Computed values

SiO2(101) (α-cristobalite, OSiMe3: 2.4 nm⁻², OH: 2.4 nm⁻²), C atom (in a molecule with no bond to the surface; bonded to 3 H and C) of intact adsorbed BuNH2, surface coverage 0.61 nm⁻²
functional: r2SCAN+rVV10
remark: one of several forms of this termination
C-H bond distance: 1.09 angstrom
interatomic distance between bonded C atoms: 1.52 angstrom
z coordinate relative to the highest non-hydrogen atom of the slab without adsorbate: 2.1 angstrom